DFT results

Crystal  Symmetry  Theory  Remark  Result
In4GaS6  Cc  r2SCAN+rVV10  -  mean Bader charge on indium atoms 1.08 e; mean Bader charge on gallium atoms 1.31 e; mean Bader charge on sulfur atoms -0.93 e
TmSeO3F  P2_1/c  hybrid DFT (HSE06)  4f levels left out  calculated Eg (direct) 6.05 eV
Au2PtBa5O  Cmc2_1  hybrid DFT (HSE06)  -  bandgap calculated with spin–orbit coupling (SOC) 0.00 eV
Pu2MnLiO8  Cmmm  r2SCAN+U  -  NN Mn–O separation 1.86 Å; NN Pu–O separation 1.90 Å; NN Li–O separation 1.96 Å
MgBa3  P4/mmm  DFT (r2SCAN)  -  imaginary dielectric function ε2 (interband only) at 0.5 eV 31; imaginary dielectric function ε2 (interband only) at 0.75 eV 24; imaginary dielectric function ε2 (interband only) at 1 eV 24; imaginary dielectric function ε2 (interband only) at 1.25 eV 19; imaginary dielectric function ε2 (interband only) at 1.5 eV 14; imaginary dielectric function ε2 (interband only) at 2 eV 7.4
BaAlIO6  P312  r2SCAN shifted to the HSE06 gap  -  photon energy at which the direct absorption coefficient reaches 1 μm⁻¹ 5.32 eV; calculated blueshift of the absorption onset from the bandgap 0.55 eV; photon energy at which the direct absorption coefficient reaches 10 μm⁻¹ 5.65 eV; α_dir(589 nm) 0.00 per μm; ideal solar cell efficiency η (thickness L = 0.5 μm, direct absorption) 0.0 %
LaRuIrGe2  I-4m2  DFT (r2SCAN)  -  real part of the dielectric constant at a wavelength of 633 nm 7.2; ε″(633 nm) 16
Cu2MoO7Se  P2_1/c  r2SCAN+U+rVV10  -  magnetic moment 0.00 μB per atom